Computed values

## InAg2SnBi (C2/m)
DFT-PBEsol results
formation energy: 0.03 eV atom⁻¹

## Pt₂Pd₃Cu (P4/mmm, #123)
BEEF-vdW results
remark: doubtful: it includes the strain energy of another functional's geometry
formation energy: -0.03 eV atom⁻¹

## Fe3Tl2B2 (Cmmm)
MACE-MPA-0 (machine-learned potential) results
formation energy: 0.24 eV atom⁻¹

## ScFeC2 (P4/nmm)
PET-OMat-S (machine-learned potential) results
formation energy: -0.34 eV atom⁻¹

## CCl₃F₃Ge (C2/m, #12)
HSE06+D3(BJ) results
remark: doubtful: it includes the strain energy of another functional's geometry
formation energy: -1.36 eV atom⁻¹

## AuIn₄ (I4₁/a, #88)
DFT (r2SCAN) results
remark: doubtful: it includes the strain energy of another functional's geometry
formation energy: -0.15 eV atom⁻¹

## Cs₅AgO₂Te (P4/mmm, #123)
MACE-MPA-0 (machine-learned potential) results
formation energy: -1.03 eV atom⁻¹

## Hf₂CSe MAX phase
rev-vdW-DF2 results
remark: doubtful: it includes the strain energy of another functional's geometry
formation energy: -1.26 eV atom⁻¹

## CH₇In₃O (P1̄, #2)
r2SCAN+D3(BJ) results
formation energy: 0.20 eV atom⁻¹

## Ni₆Pd₂Sn₃Sb (Pmm2, #25)
vdW-DF-cx results
remark: doubtful: it includes the strain energy of another functional's geometry
formation energy: -0.10 eV atom⁻¹

## Li3NiH6 (C2/m)
DFT-PBEsol results
remark: doubtful: it relaxed to a cell whose proportions differ from the given one's by over 8%
formation energy: -0.27 eV atom⁻¹

## ordered Mg₀.₂₅Hg₀.₇₅Se (Pc, #7)
DFT (LDA) results
remark: doubtful: it includes the strain energy of another functional's geometry
formation energy: -0.46 eV atom⁻¹

## Sc₂BiSe (Pmmn, #59)
vdW-DF3-opt1 results
remark: doubtful: it includes the strain energy of another functional's geometry
formation energy: -1.21 eV atom⁻¹

## lithium aluminum disulfide (LiAlS₂) (R3m, #160)
vdW-DF-C09 results
remark: doubtful: it includes the strain energy of another functional's geometry
formation energy: -1.38 eV atom⁻¹

## YLuAl₂O₆ (P3̄m1, #164)
DFT (LDA) results
remark: doubtful: it includes the strain energy of another functional's geometry
formation energy: -3.60 eV atom⁻¹

## Ga5Sn3 (P4/mmm)
hybrid DFT (HSE06) results
remark: doubtful: it relaxed to a cell whose proportions differ from the given one's by over 8%
formation energy: 0.13 eV atom⁻¹